When Cd2SnSe3S (Cm) (+3.6% uniaxial strain along [001], other dimensions held) is calculated with DFT-r2SCAN, the energy relative to the unstrained cell is 5.744 meV/atom and the uniaxial stress, positive in tension is 1.901 GPa.
When ReMoVSe₅Te (Cm) ([010]–[100] shear strain: +1.8%) is calculated with PET-OMat-S+D3(BJ) (machine-learned potential), the energy relative to the unstrained cell is 0.577 meV/atom and the shear stress is 0.517 GPa.
When WRu2Pt (Amm2) (-1% biaxial strain in the (001) plane) is calculated with PET-OMat-S (machine-learned potential), the energy relative to the unstrained cell is 4.278 meV/atom and the mean in-plane stress, positive in tension is -4.728 GPa.
We ran EAM (force field) on PtPd2Al (Fmmm) (-2% uniaxial strain along [100]) (remark: doubtful) and found that its energy relative to the unstrained cell is 1.952 meV/atom and its uniaxial stress, positive in tension is -2.032 GPa.
We ran SevenNet-0 (machine-learned potential) on Be₃CdHg₃S₇ (R3m) (uniaxial strain ε = +1% along [0001]) and found that its energy relative to the unstrained cell is 0.641 meV/atom and its uniaxial stress, positive in tension is 0.977 GPa.
We ran MACE-MPA-0 (machine-learned potential) on In₇P₃As₃Sb (Imm2) ([100]–[001] shear strain: +3.38%) and found that its energy relative to the unstrained cell is 3.242 meV/atom and its shear stress is 1.057 GPa.
We ran DFT (LDA) on Cd₄S₂SeTe (P3m1) (uniaxial strain ε = -2% along [0001]) and found that its energy relative to the unstrained cell is 2.130 meV/atom and its uniaxial stress, positive in tension is -1.216 GPa.
We ran CHGNet 0.3.0 (machine-learned potential) on wurtzite AlP (P6₃mc) ((0001) in-plane biaxial strain of -1.5%) and found that its energy relative to the unstrained cell is 1.288 meV/atom and its mean in-plane stress, positive in tension is -0.848 GPa.
When B2 PdAl (Pm3̄m) (uniaxial strain ε = -1% along [111]) is calculated with MACE-MPA-0 (machine-learned potential), the energy relative to the unstrained cell is 0.923 meV/atom and the uniaxial stress, positive in tension is -2.090 GPa.
We ran PET-OMat-S (machine-learned potential) on ZrIr₂Co (P4/mmm) ((100) in-plane biaxial strain of -3.6%) and found that its energy relative to the unstrained cell is 50.26 meV/atom and its mean in-plane stress, positive in tension is -15.89 GPa.
We ran DFT-r2SCAN on WRu₄NiAl₂ (R3̄m) (+2.4% biaxial (101̄0) strain at constant perpendicular cell length) (remark: doubtful) and found that its energy relative to the unstrained cell is 27.29 meV/atom.
We ran DFT-PBEsol on Ti₂Ga (Cmcm) ([001]–[100] shear strain: +1.5%) and found that its energy relative to the unstrained cell is 0.918 meV/atom and its shear stress is 1.256 GPa.